DFT results

the aqueous cleavage of the Hf-O bond of Hf(OH)3-OAl(OH)2(H2O) (a cluster model of doped or mixed HfO2) by HCl, 3 further explicit waters, etchant at 1 mol/L, its parts already together, a path on which the metal first binds the new group by LC-ωPBE-D3(BJ)/SMD//B3LYP-D4 (remark: this method missed its lab check; the metal has fewer neighbors than in many solids, so may react far more easily than its film; the metal may hold too few waters; ωB97M-V's barriers on metals are below measured ones; forms with a further bridge, which can be much lower, were left out) => Gibbs energy of activation at 25 °C taken as the largest increase from the reactants or any preceding minimum 60.7 kJ/mol, per-bond log10 TST rate (rate in s⁻¹) for 1 M preassociated etchant at T = 25 °C 2.2